Simulation summary

CO/Rh(100), slab cell with a surface area of 1.16 nm²; rev-vdW-DF2; ΔE_ads per adsorbate (mean, 0.9 nm^-2, negative = exothermic): -2.12 eV; ΔE_ads per adsorbate (mean, 3.4 nm^-2, negative = exothermic): -2.12 eV; ΔE_ads per adsorbate (mean, 5.2 nm^-2, negative = exothermic): -2.12 eV; ΔE_ads per adsorbate (mean, 6.9 nm^-2, negative = exothermic): -2.10 eV; ΔE_ads per adsorbate (mean, 8.6 nm^-2, negative = exothermic): -2.06 eV; ΔE_ads per adsorbate (mean, 10.3 nm^-2, negative = exothermic): -2.03 eV
θ-CuAl2(101) (Al/Cu termination) with a CO adlayer, slab cell with a surface area of 1.41 nm²; RPBE//rev-vdW-DF2 (remark: not checked against measurements; the surface itself rearranges; at best metastable in rev-vdW-DF2; a forced packing, past saturation); ΔE_ads per adsorbate (mean, 17.1 nm^-2, negative = exothermic): 0.24 eV
an adlayer of NO on Al/Cu-terminated η2-CuAl(001) (axes b < c < a), 1.23 nm² cell; RPBE//rev-vdW-DF2 (remark: not checked against measurements; the surface itself rearranges; at best metastable in rev-vdW-DF2); ΔE_ads per adsorbate (mean, 5.7 nm^-2, negative = exothermic): -1.76 eV
Ti5Si3(0001) slab with Si/Ti termination and a NO adsorbate layer, slab cell with a surface area of 1.44 nm²; rev-vdW-DF2 (remark: not checked against measurements; the program warned about an electronic state); ΔE_ads per adsorbate (mean, 0.7 nm^-2, negative = exothermic): -4.75 eV; ΔE_ads per adsorbate (mean, 1.4 nm^-2, negative = exothermic): -4.74 eV; ΔE_ads per adsorbate (mean, 4.2 nm^-2, negative = exothermic): -3.63 eV; ΔE_ads per adsorbate (mean, 5.6 nm^-2, negative = exothermic): -3.33 eV; ΔE_ads per adsorbate (mean, 6.9 nm^-2, negative = exothermic): -3.12 eV
an adlayer of AlCl on Al-terminated NiAl(100), 1.0 nm² cell; rev-vdW-DF2 (remark: not checked against measurements); ΔE_ads per adsorbate (mean, 1.0 nm^-2, negative = exothermic): -2.64 eV; ΔE_ads per adsorbate (mean, 3.0 nm^-2, negative = exothermic): -2.49 eV; ΔE_ads per adsorbate (mean, 4.0 nm^-2, negative = exothermic): -2.45 eV; ΔE_ads per adsorbate (mean, 5.0 nm^-2, negative = exothermic): -2.37 eV; ΔE_ads per adsorbate (mean, 6.0 nm^-2, negative = exothermic): -2.32 eV; ΔE_ads per adsorbate (mean, 7.0 nm^-2, negative = exothermic): -2.27 eV